Calculated properties

| Crystal | Case | Functional | Remark | Result |
|---|---|---|---|---|
| SiO2(101) (α-cristobalite, 4.9 single silanols/nm²) | band of the O-H stretch of weakly hydrogen-bonded OH bonded to Si (the highest in wavenumber of 3 such; one mode per cell) at the reacting site after the step Hf-O-H* + TiCl4 → Hf-O-TiCl3* + HCl (earlier: HfCl4 binds at O-H and loses Cl as HCl, then H2O replaces the grafted group's Cl with OH, releasing HCl (three times)), 1.6 nm² cell | rev-vdW-DF2 | the product may have lower forms | bond length averaged over the stretching bonds 0.976 Å |
| β-phase Si3N4 (0001) surface with areal densities of 6.0 NH2/nm² and 6.0 NH/nm² | band of the antisymmetric N-H stretch of weakly hydrogen-bonded NH2 bonded to Hf and Si (one mode per cell) at the reacting site after the step N-Hf(NH2)(NEtMe)2* + NH3 → N-Hf(NH2)2(NEtMe)* + HNEtMe (earlier: Hf(NEtMe)4 binds at N-H and loses NEtMe as HNEtMe, then NH3 replaces the grafted group's NEtMe with NH2, releasing HNEtMe), 1.5 nm² cell | r2SCAN+rVV10 | the product may have lower forms | bond length averaged over the stretching bonds 1.016 Å; Cartesian interatomic force constant along the bond 40.4 eV/Å²; H···N hydrogen-bond length 2.60 Å |
| (2×1) reconstruction of clean Si(001) | band of the Sn-H stretch of SnH bonded to three Si (one mode per cell) at the reacting site after the step GeH4(g) → GeH3* + H* (at the two atoms of one dimer (bare Si and bare Sn)), 2.4 nm² cell | PBEsol | the product may have lower forms | bond length averaged over the stretching bonds 1.721 Å |